r²SCAN predicts that the (Zn_Ga–Li_Ga) defect complex in monoclinic gallium oxide has a lowest energy found relative to the nearest pair (charge -3, 4.47 Å apart) of -0.18 eV.
r²SCAN predicts that the (110) Cu2Ca3O5 surface (Immm) (terminated by half a layer of O, with Ca3Cu2O3 beneath) has a filled surface states above valence top of 0.25 eV, an empty surface states below conduction bottom of 0.40 eV and a tensile surface stress averaged over directions of 0.9 N/m.